formula; system; functional; remark; result
amorphous Si₄₀N₄₀O₂₀ (at.%); Naᵢ defect; DFT-HSE06; "this method failed its lab check in oxides; a learned potential made the glass; the carrier often lies away from the defect"; site-to-site standard deviation of the ε(+1/0) transition level relative to the valence band maximum 0.44 eV
amorphous (In₂O₃)₀.₅₈₇(SiO₂)₀.₄₁₃; -; r2SCAN+rVV10; a learned potential made the glass; "harmonic specific heat at 500 K 0.485 J/g·K; harmonic specific heat at 600 K 0.503 J/g·K"
amorphous Ge₉Si₂₉As₂₇Se₃₅ (at.%); -; r2SCAN+rVV10; "a learned potential made the glass; this method failed its lab check; its conductivities tend to be low"; k_AF (T = 600 K) 0.188 W m⁻¹ K⁻¹
amorphous La2O3; interstitial N; DFT-HSE06; "this method failed its lab check; a learned potential made the glass"; site-to-site standard deviation of the ε(+1/-3) transition level relative to the valence band maximum 0.13 eV
amorphous Zn74Hf26 oxide; -; DFT-r2SCAN; a learned potential made the glass; ε(0) 15.523
amorphous Si64H27N9 at 2.388 g/cm³; -; r2SCAN+rVV10; "a learned potential made the glass; this method failed its lab check; its conductivities tend to be low"; k_AF (T = 600 K) 0.696 W m⁻¹ K⁻¹
amorphous Si95Ta5 oxynitride with 25% N; -; DFT-HSE06; a learned potential made the glass; theoretical energy gap including band tails 3.998 eV
amorphous Fe₈₀Cr₅B₁₅ (at.%); -; DFT-r2SCAN; a learned potential made the glass; material density 7.37 g/cm³